| compound | case | theory | remark | TS energy shift, covered minus clean surface, gas-referenced [eV] |
|---|---|---|---|---|
| step MoO2Cl2* + Si* → MoO2Cl* + SiCl* on Mo(110) with a preadsorbed Si coverage of 16.9 nm⁻² | in-plane cell area 1.12 nm² | r²SCAN+rVV10//rev-vdW-DF2 | the same calculation in rev-vdW-DF2 missed its lab check on clean surfaces' barriers; the clean surface's value is doubtful | 4.34 |